[r2SCAN+rVV10] monoclinic MoTe2(001) deposited on cubic CaSe(100), fit 2: minimum interfacial distance = 3.47 angstrom, interface dipole Δ = 0.210 eV
[r2SCAN+rVV10] cubic TiIr3(111) deposited on tetragonal ZnF2(101), fit 2 (remark: this method failed a lab check: work of separation): work of separation W_sep = 1.49 J/m^2
[r2SCAN+rVV10 with HSE06 band edges] tetragonal CuInS2(101)/tetragonal CuAlSe2(101) junction: VBO (CuInS2 relative to CuAlSe2) = 0.0435 eV, CBO (CuInS2 relative to CuAlSe2) = -1.08 eV
[r2SCAN+rVV10] cubic Nb3Sn(100) deposited on cubic Nb3Te(100): work of separation W_sep = 4.90 J/m^2, minimum interfacial distance = 2.66 angstrom, contact potential difference V_CPD = 0.324 eV
[r2SCAN+rVV10] cubic AcH2(110) deposited on cubic LiF(100): minimum interfacial distance = 2.16 angstrom, interface dipole Δ = 0.743 eV
[DFT (r2SCAN)] monoclinic ordered CaGe0.75Si0.25 in Pm, monoclinic: bulk elastic modulus = 53 GPa
[DFT (r2SCAN)] tetragonal Nb3In in P4/mmm, tetragonal, partner: Zn(0001): adhesion work on the Zn(0001) surface (r2SCAN meta-GGA) = 2.45 J/m^2, W_ad/W_coh with Zn(0001) (r2SCAN) = 3.15
[DFT (r2SCAN)] Hf5Al4 in P63/mcm: G = 37 GPa, Young's modulus E = 100 GPa
[r2SCAN+rVV10] orthorhombic SrHfO3(010) deposited on tetragonal BaSrTi2O6(110) [perovskite (100)]: work of separation W_sep = 3.08 J/m^2, minimum interfacial distance = 1.94 angstrom, interface dipole Δ = -2.77 eV
[r2SCAN+rVV10] Fm-3m HfN(100) on Cmcm ZrSi2(010): minimum interfacial distance = 2.78 angstrom, contact potential difference V_CPD = -3.25 eV
[r2SCAN+rVV10 with HSE06 band edges] hexagonal Ca5P3O12F(10-11)/tetragonal PbTiO3(100) junction: VBO (Ca5P3O12F relative to PbTiO3) = -1.36 eV, CBO (Ca5P3O12F relative to PbTiO3) = 3.32 eV
[r2SCAN+rVV10 with HSE06 band edges] cubic SrTe(100)/cubic RbBr(100) junction, fit 2: VBO (SrTe relative to RbBr) = 2.15 eV, CBO (SrTe relative to RbBr) = -1.01 eV
[r2SCAN with HSE06 band edges] film of Pt on amorphous Al2O3 (remark: a learned potential made the glass; doubtful): Schottky barrier to the valence band = 2.88 eV
[DFT (r2SCAN)] Hf4Nb2ZnB10 in R-3m: theoretical density = 9.82 g/cm3, decomposition energy (negative if stable) = 60 meV per atom, cohesive energy = 6.88 eV per atom, density of states at the Fermi level = 0.24 per eV per atom
[r2SCAN+rVV10] P63mc CdS(11-20) on P63/mmc BN(0001): work of separation W_sep = 0.251 J/m^2, minimum interfacial distance = 3.28 angstrom, interface dipole Δ = 0.277 eV
[HSE06 + SOC] In0.1875Al0.125Ga0.6875As/GaAs0.8125Sb0.1875 on GaAs(001): CBO (GaAs0.8125Sb0.1875 relative to In0.1875Al0.125Ga0.6875As) = 0.0519 eV, VBO (In0.1875Al0.125Ga0.6875As relative to GaAs0.8125Sb0.1875) = -0.292 eV, calculated band gap E_g of In0.1875Al0.125Ga0.6875As = 1.23 eV, calculated band gap E_g of GaAs0.8125Sb0.1875 = 0.989 eV
[r2SCAN+rVV10] orthorhombic CaTiO3(100) deposited on monoclinic InNbO4(110): work of separation W_sep = 1.70 J/m^2, minimum interfacial distance = 1.89 angstrom, interface dipole Δ = -0.484 eV
[r2SCAN+rVV10 with HSE06 band edges] P63/mmc C(0001) on P42/mnm SnO2(100) (remark: this method failed a lab check: a barrier's change between two metals on one substrate): Schottky barrier to the conduction band = -0.266 eV, Schottky barrier to the valence band = 3.12 eV
[r2SCAN+rVV10 with HSE06 band edges] cubic KI(110)/tetragonal AgAlTe2(110) junction: VBO (KI relative to AgAlTe2) = -1.86 eV, CBO (KI relative to AgAlTe2) = 0.886 eV
[hybrid DFT (HSE06)] rhombohedral CaCdHf2O6 in R-3, rhombohedral: calculated band gap = 5.18 eV
[r2SCAN+rVV10] tetragonal IrO2(100) deposited on tetragonal NbRu(101): work of separation W_sep = 4.89 J/m^2, minimum interfacial distance = 2.07 angstrom, contact potential difference V_CPD = 1.52 eV
[r2SCAN+rVV10] tetragonal BiOBr(001) deposited on tetragonal LaSF(001): work of separation W_sep = 0.627 J/m^2, minimum interfacial distance = 3.17 angstrom, interface dipole Δ = -0.148 eV
[r2SCAN+rVV10 with HSE06 band edges] Fm-3m MgO(100) on P42/mnm MgF2(100): VBO (MgO relative to MgF2) = 4.53 eV, CBO (MgO relative to MgF2) = 1.59 eV
[r2SCAN+rVV10 with HSE06 band edges] monoclinic NdCuS2(001) with a rhombohedral Sb(0001) overlayer (remark: this method failed a lab check: a barrier's change between two metals on one substrate; 4f levels left out): Schottky barrier to the conduction band = 0.585 eV, Schottky barrier to the valence band = 1.49 eV